Computed values

| crystal | symmetry | case | theory | remark | result |
|---|---|---|---|---|---|
| LaTbTe6 | Amm2, #38 | - | PBE+D3(BJ) | not the ground state | formation energy -1.04 eV per atom |
| Ge2O8SiSn | P1, #1 | - | DFT (PBE) | - | volume 16.5 Å³ per atom |
| α-NaFeO2-type HfN2Sr | - | (11-20)-oriented surface, t_film = 9.9 Å | DFT-LDA | - | mean distance to the nearest neighbour 2.184 Å; distance between the film's outermost nuclei 8.818 Å; shortest distance between two atoms 2.020 Å |
| InTe | - | mercury atom occupying an indium lattice site in a sheet, 1-in-18 replacement | DFT (PBE) | doubtful: it includes the strain energy of another functional's geometry | substitution energy 0.89 eV |